Simulation summary

| Crystal | Space group | System | Theory | Remark | Result | observed |
|---|---|---|---|---|---|---|
| Na3TaTe4 | I-43m | - | r2SCAN+rVV10 | - | volume 32 Å^3/atom | - |
| BaSm2PdO5 | #127 | - | HSE06 | 4f levels left out | calculated electronic band gap 4.0 eV | - |
| ScRuGe | #189 | - | r2SCAN | - | calculated electronic band gap 0.0 eV | - |
| ZnSbO2Br | P4mm | orbitals: Br O Sb Zn | r2SCAN+D4 | - | relative contribution of zinc s orbitals to the Fermi-level density of states of an unsupported layer 0.0 %; relative Zn d orbital weight at the Fermi energy of a free-standing single layer 1 % | - |
| Tl2Tc3Se6 | C2/c | - | r2SCAN | - | enthalpy of formation -0.6 eV atom⁻¹ | - |
| CaYbNi4 | #216 | - | r2SCAN+rVV10 | - | theoretical density 8.48 g/cm³; signed distance to the hull of all other phases (positive above) 12 meV/atom; cohesive energy per atom 4.23 eV atom⁻¹; density of states at the Fermi level 1.10 per eV per atom | - |
| (210)-oriented ordered Mg0.75Zn0.25O surface | #221 | - | r2SCAN | - | surface energy γ 1.7 J/m² | - |
| CuGaSe2, doped with 10^17 cm⁻³ Mg, grown at 950 °C with anion share 1 and copper share 0.6 | - | - | VASP (PBEsol with hybrid band edges) | - | log₁₀ of the free-hole density nh in cm⁻³ 18.41; supersaturation (μ − μ_sat) -1.19 eV | - |
| Cs2CeB6O12 | R-3 | - | r2SCAN+rVV10 | - | enthalpy of formation -2.7 eV atom⁻¹ | - |
| Tl2C2O5 | #15 | - | r2SCAN+rVV10 | - | theoretical density 6.31 g/cm³; signed distance to the hull of all other phases (positive above) 31 meV/atom; cohesive energy per atom 5.08 eV atom⁻¹ | - |
| Al2H3F3 | #1 | - | r2SCAN | - | enthalpy of formation -1.9 eV atom⁻¹ | - |
| LiZnVO4 | #148 | - | r2SCAN | - | net spin moment 0.0 Bohr magnetons per atom | - |
| ThURhPt3 | #115 | - | r2SCAN | - | net spin moment 0.0 Bohr magnetons per atom | - |
| GdNiSb | #216 | - | r2SCAN | - | volume 22 Å^3/atom | - |
| LiLaSiSe4 | #40 | - | HSE06 | - | calculated direct band gap 2.68 eV | - |
| (010)-oriented Th2Ru2Pb surface | #65 | - | PET-MAD | - | E_ads(N2, molecular) (MLIP energies and geometries) -0.79 eV | - |
| ZnF2 | #152 | - | r2SCAN | - | calculated electronic band gap 4.4 eV | ZnF2 (P42/mnm): band gap 7.0 eV |
| NpRh2Si2 | #139 | - | r2SCAN | - | calculated electronic band gap 0.0 eV | - |
| CsIr2Si2 | #139 | - | r2SCAN+rVV10 | - | net spin moment 0.0 Bohr magnetons per atom | - |
| CuNiF4 | Cmmm | - | r2SCAN | - | largest atomic magnetic moment 1.68 Bohr magnetons; saturation magnetic polarisation Js 0.00 T; energy advantage of parallel spin alignment over the best alternative arrangement -27 meV per magnetic atom | - |
| Sr3CuAl5 | #189 | - | r2SCAN | - | enthalpy of formation -0.2 eV atom⁻¹ | - |
| braggite (PdPt3S4) | - | (121) facet | r2SCAN+rVV10 | - | ionization potential 5.6 eV | - |
| Rb2GeTeO6 | #146 | gap: HSE06, wavelength: 589, thickness: 500 | an independent-particle absorption spectrum with spin-orbit coupling (PBE, with HSE06's shift) | - | calculated optical absorption edge minus bandgap (with SOC) 0.56 eV; difference in optical absorption threshold between polarizations including spin-orbit interaction 0.02 eV; α at 589 nm with spin–orbit interaction 0.00 per μm; solar cell efficiency limit η_max at 500 nm absorber thickness including spin-orbit interaction 0.0 %; refractive index n at 589 nm (with SOC) 1.82; SOC-included refractive-index anisotropy Δn at 589 nm 0.040 | - |
| magnesium-doped c-GaN grown at 750 °C (anion share 1) with a doping level of 10^15 cm⁻³ | - | - | HSE (33% exact exchange) | - | acceptor ionisation energy 0.351 eV | - |